compound; space group; method; remark; result
CsLa3CBr6; C2/m; r2SCAN+rVV10; -; energy offset between the first and second valence bands 1.39 eV
C13H9IN2O2; P-1; r2SCAN with spin–orbit coupling; -; r2SCAN band gap with spin-orbit coupling 1.95 eV
ordered Sn0.5Ge0.5Te; Pm; r2SCAN+rVV10; -; bulk modulus B_0 35 GPa
Sr2RhAu3In4; P-4m2; r2SCAN meta-GGA; -; "Drude plasma energy ħΩ_p 4.54 eV; root-mean-square Fermi velocity 6.35 ×10⁵ m/s; λ × ρ_0 16.0 ×10⁻¹⁶ Ω m²; lowest Drude plasma frequency 2.61 eV; ħω_p (max) 5.25 eV; ρλ along the most favorable axis 12.0 ×10⁻¹⁶ Ω m²"
SrRhGe2; Cmcm; r2SCAN meta-GGA; metallic, and in good metals electrons carry most of the heat; "B/G 2.82; v_l 4.36 km s⁻¹; v_t 2.14 km s⁻¹; mean acoustic wave velocity 2.40 km s⁻¹; θ_D 259 K; glass limit of κ_lat 0.63 W m⁻¹ K⁻¹"
MgPd9Zn2; P4/mmm; r2SCAN meta-GGA; -; "optical absorption per unit volume of a small spherical particle in water between 400 and 700 nm 17 μm²/μm³; optical absorption per unit volume of a small spherical particle in water between 700 and 1350 nm 5.0 μm²/μm³"
Y5BiSb4; Immm; r2SCAN+rVV10; -; DOS at E_F 0.11 per eV per atom
Cs2RbNpF8; I-4m2; r2SCAN meta-GGA; -; total magnetic moment per atom 0.17 μ_B/atom
Ba2CuIn3; Cm; r2SCAN meta-GGA; -; total magnetic moment per atom 0.06 μ_B/atom
MgCo3O6; C2; r2SCAN+U; -; "mean atoms-in-molecules (AIM) charge on Mg 1.78 e; mean atoms-in-molecules (AIM) charge on Co 1.55 e; mean atoms-in-molecules (AIM) charge on O -1.07 e"
Cs3Li2YBr9; P-3m1; r2SCAN+rVV10; -; volume per atom 32.1 Å³ per atom
La2Mg4RhAg; Amm2; r2SCAN meta-GGA; -; "La 5d orbital occupancy per atom 2.7; La 5d-band center vs. E_F (occupied states) -1.67 eV; La 4f orbital occupancy per atom 0.2; La 4f-band center vs. E_F (occupied states) -1.39 eV; Rh 4d orbital occupancy per atom 8.7; Rh 4d-band center vs. E_F (occupied states) -2.29 eV"
C14H12F2MgO6; P21/c; r2SCAN+rVV10; -; "B/G 2.47; v_l 4.08 km s⁻¹; v_t 2.09 km s⁻¹; mean acoustic wave velocity 2.34 km s⁻¹; θ_D 326 K; glass limit of κ_lat 1.0 W m⁻¹ K⁻¹"
AuNbF10; P-1; r2SCAN+rVV10; -; heat of formation -2.17 eV per atom
Au8Zn3; C2/m; r2SCAN meta-GGA; -; "optical reflectivity R at 450 nm 55 %; optical reflectivity R at 550 nm 74 %; optical reflectivity R at 633 nm 84 %; optical reflectivity R at 650 nm 85 %"
Mg2Ru5AlP2; P4/mbm; r2SCAN meta-GGA; -; "L* value 71; colour parameter a* -4; CIE b* 5; metric chroma C*_ab 6"
Rb2LiYbF6; Fm-3m; r2SCAN meta-GGA; -; "magnitude of m_s(Yb) with SOC 0.88 Bohr magnetons; total spin moment M_spin with spin–orbit coupling (SOC) 0.92 μB per formula unit"
FePd4Pt4; I4/mmm; r2SCAN meta-GGA; metallic, and in good metals electrons carry most of the heat; "B/G 2.83; v_l 4.53 km s⁻¹; v_t 2.22 km s⁻¹; mean acoustic wave velocity 2.49 km s⁻¹; θ_D 302 K; glass limit of κ_lat 0.83 W m⁻¹ K⁻¹"
FeCoRuAl; F-43m; r2SCAN meta-GGA; -; "rigidity modulus 100 GPa; elastic modulus (E) 259 GPa; negative ratio of transverse to axial strain 0.29; calculated density 8.13 g cm⁻³; bulk modulus of elasticity 206 GPa; elastic anisotropy index Aᵁ 0.91"
ScPt2Au; P4/mmm; r2SCAN meta-GGA; -; "average Bader volume of Sc 9.4 Å³; average Bader volume of Pt 18.9 Å³; average Bader volume of Au 18.1 Å³"
FeTa2S6; Cm; HSE06 hybrid DFT; -; "calculated E_g (direct) 2.09 eV; calculated energy gap including spin-orbit interaction 1.79 eV; calculated lowest direct bandgap including spin-orbit interaction 2.01 eV"
Tl2NdTbSe4; P2/m; r2SCAN+rVV10; -; "average Bader volume of Tl 30.9 Å³; average Bader volume of Nd 19.9 Å³; average Bader volume of Tb 17.2 Å³; average Bader volume of Se 34.3 Å³"
K2CaMnI6; R-3; HSE06 hybrid DFT; -; highest Mn on-site moment magnitude within atom-centered spheres 4.63 Bohr magnetons
Y3Si4; Cmcm; r2SCAN meta-GGA; -; bulk modulus B_0 80 GPa